Calculated properties

With DFT (PBE), we obtain for NSc in P6_3/mmc an energy relative to the rocksalt structure of 337.3 meV/atom.